DFT results

Q: What does SOGGA give for a (110)-oriented surface of NiY2F8 (space group C2/m, monoclinic) (11.0 Å film)?
A: The ionization energy is 5.42 eV.

Task: estimate the PBEsol result for Na substituting for Zr (site 1 of 3) in NbZr5C5 (space group C2/m, monoclinic) (1 in 15) (remark: doubtful: it relaxed to a cell whose proportions differ from the given one's by over 8%).
Answer: density of states within about 0.4 eV of the Fermi level 0.334 states/eV per atom

Task: estimate the r2SCAN result for a (110)-oriented surface of CoRuZrSc (space group F-43m, cubic) (6.7 Å film).
Answer: mean distance to the nearest neighbour 2.673 Å, distance between the film's outermost nuclei 4.685 Å and shortest distance between two atoms 2.576 Å

Task: estimate the PET-OMat-S+D3(BJ) (machine-learned potential) result for Ga4Se3S (space group P-6m2, hexagonal).
Answer: energy of formation -0.59 eV/atom